When cyclohexasulfur (sulfur) is calculated with GGA-PBE (remark: it relaxed far from the starting structure), the lattice parameter a is 10.996 angstrom and the c is 5.722 angstrom. Experiment gives it a = 10.818, c = 4.28 Å (rhombohedral S6, hexagonal axes).